Calculated properties

When L21 YAu2In is calculated with PBEsol+SOC, the ħω_ph at 50% of cumulative ρ(77 K) is 4.1 meV.
When LiYCu2P2 in P-3m1 is calculated with DFT (r2SCAN), the ħω_ph at 50% of cumulative ρ(77 K) is 12 meV.
We ran DFT (r2SCAN) on BaNi2Al9 in P6/mmm, hexagonal and found that its ħω_ph at 50% of cumulative ρ(77 K) is 13 meV.
When Ti6Ni7Ga16 in Fm-3m is calculated with DFT (r2SCAN), the ħω_ph at 50% of cumulative ρ(77 K) is 10 meV.
We ran DFT (r2SCAN) on YNi4B in P6/mmm and found that its ħω_ph at 50% of cumulative ρ(77 K) is 15 meV.
When Ca2InN in Cmcm, orthorhombic is calculated with DFT (r2SCAN), the ħω_ph at 50% of cumulative ρ(77 K) is 4.5 meV.
When LaPt5 in P6/mmm is calculated with DFT (r2SCAN), the ħω_ph at 50% of cumulative ρ(77 K) is 8.9 meV.
When Zr5ZnSb3 in P6_3/mcm, hexagonal is calculated with DFT (r2SCAN), the ħω_ph at 50% of cumulative ρ(77 K) is 14 meV.